Q: What does r2SCAN molecular dynamics give for the recoil ejection of H from the surface of Si(100)-(2×1), with one NH2 and one H on each dimer, and every NH2 on the same side of the row (outward normal impulse on an outermost hydrogen atom bound to 1 surface nitrogen atom, recoil energy 5.447 eV, one trajectory in a 1.18 nm² simulation cell at 0 K)?
A: The normal translational energy En of H at time 1.76 fs is 3.74 eV, the normal translational energy En of H at time 4.1 fs is 1.35 eV, the normal translational energy En of H at time 8.45 fs is 0.35 eV, the normal translational energy En of H at time 14.72 fs is 0.33 eV and the normal translational energy En of H at time 21.06 fs is 0.32 eV.

Task: estimate the PBEsol (partly with r2SCAN force constants) + T-matrix and Boltzmann transport result for substitutional Ni on the C site in 3C-silicon carbide (space group F4̄3m) (charge state +2, off-site Ni (interstitial–vacancy-like), free-carrier scattering neglected, defect concentration 1×10²⁰ cm⁻³) (remark: the same calculation in r2SCAN missed its lab check on dopants that give free carriers; the defect's scattering is probably a little low; may not be converged in the phonon mesh; from a small supercell, whose images affect the defect strongly).
Answer: lattice contribution to thermal conductivity at 300 K including boundary scattering with Lb = 20 nm 26.0 W m-1 K-1, lattice contribution to thermal conductivity at 300 K including boundary scattering with Lb = 100 nm 48.9 W m-1 K-1 and lattice contribution to thermal conductivity at 300 K including boundary scattering with Lb = 1000 nm 72.1 W m-1 K-1

Task: estimate the HSE06 on r2SCAN geometries result for an O atom (bonded to 2 In and 1 Ga; 2.73 Å from the defect) at an O vacancy (charge 0; the missing O was bonded to 2 In and 1 Ga; nearest metals In at 1.6 Å, In at 1.8 Å, Ga at 2.2 Å, Ga at 3.6 Å and Ga at 3.7 Å) in amorphous indium-gallium oxide (1:1 In:Ga) (remark: such values missed their lab check; a learned potential made the glass).
Answer: C_Q(¹⁷O) 5.94 MHz

Task: estimate the r2SCAN result for an O atom (bonded to 2 Ga and 1 Zn; 3.16 Å from the defect) at an O vacancy (charge +2; the missing O was bonded to 1 Ga and 2 Zn; nearest metals Zn at 2.6 Å, Zn at 2.8 Å, Zn at 2.9 Å, Ga at 2.9 Å and Ga at 3.5 Å) in amorphous InGaZnO4 (remark: not checked against measurements; a learned potential made the glass; without the cell's charged background, about 0.2 eV higher per unit of positive charge; with the core hole its sign may differ).
Answer: O 1s binding energy shift without final-state effects, relative to the O average in the defect-free film 0.44 eV and defect-induced initial-state shift in the O 1s binding energy of the same atom 0.04 eV

Q: What does r2SCAN give for an O atom (bonded to 1 In and 3 Zn; 2.86 Å from the defect) at interstitial H (charge +1; as a hydroxyl; nearest metals Zn at 2.4 Å, Zn at 2.6 Å, Zn at 2.6 Å, Zn at 2.6 Å and Zn at 2.7 Å) in amorphous In-Zn oxide (In:Zn = 1:2) (remark: not checked against measurements; a learned potential made the glass; the structure isn't a minimum in HSE06; without the cell's charged background, about 0.2 eV higher per unit of positive charge; with the core hole its sign may differ)?
A: The O 1s binding energy shift without final-state effects, relative to the O average in the defect-free film is 0.53 eV and the defect-induced initial-state shift in the O 1s binding energy of the same atom is 0.21 eV.

Task: estimate the DD-PBE0 result for missing oxygen atom in amorphous In-Ga-Zn oxide with In, Ga and Zn in the atomic ratio 2:1:2 (161-atom cell, configuration 3, Fermi energy at the conduction band edge, ½O₂ reference) (remark: a learned potential made the glass; not checked against measurements).
Answer: E_f + Em (lowest formation energy, long-range migration barrier), q = +2 4.01 eV

Task: estimate the RPBE//rev-vdW-DF2 result for RuCp adsorbed on Ru(0001) precovered with 3.9 CN per nm² (lateral cell area: 1.02 nm²) (remark: the same calculation in rev-vdW-DF2 missed its lab check on clean surfaces).
Answer: formation energy E_f with respect to solid ruthenium and gaseous CH₄ and H₂ 5.95 eV and change in adsorbate binding energy from the clean surface (positive = weakened, negative = strengthened) -0.21 eV

Q: What does HSE06 give for a vacancy of O in rutile SnO2 (space group P42/mnm) (charge +1, spin 1/2, about C2v symmetry, nucleus: Sn with 5 O at 1.98 to 2.04 Å, 3.98 Å from the atom with the most spin) (remark: the isotropic part lacks core polarization)?
A: The principal ¹¹⁹Sn hyperfine coupling constant of smallest magnitude is -965 MHz, the principal ¹¹⁹Sn hyperfine coupling constant of intermediate magnitude is -969 MHz and the A(¹¹⁹Sn) principal value (largest in magnitude) is -1060 MHz.